First-principles data

formula  system  theory  remark  ΔEB(Hf 4f) w.r.t. perfect bulk (initial-state approx., 1 atom, 4.4 Å from defect center) [eV]  ΔEB(Hf 4f) w.r.t. perfect bulk (initial-state approx., 1 atom, 4.5 Å from defect center) [eV]
monoclinic HfO2  complex formed by substitutional magnesium on the hafnium site and substitutional scandium on the hafnium site, net charge -1 e  DFT (r2SCAN)  such values missed their lab check, which had only other elements  -0.28  -0.19